Computed values

| compound | theory | remark | reaction enthalpy at 298 K [kJ/mol] |
|---|---|---|---|
| gas-phase protolysis Ru(C2H5)Cp(CO)2 + HCOOH → Ru(HCOO)Cp(CO)2 + C2H6 | PW6B95-D3(BJ)//ωB97X-D3(BJ) | the same calculation in ωB97M-V missed its lab check on transition metals' reaction enthalpies | -57.0 |
| gas-phase reaction ZrCpCl3 → ZrCpCl2 + Cl | CCSD(T)//PBE0-D3(BJ) | not checked against measurements | 453.9 |
| the gas-phase reaction CH2CHCHCH2 → CH2CCCH2 + H2 | ωB97M-V//PBE0-D3(BJ) | not checked against measurements | 213.1 |
| the gas-phase reaction Zn(iPr)2 + H2O → Zn(iPr)(OH) + C3H8 | ωB97M(2)//PBE0-D3(BJ) | not checked against measurements | -85.5 |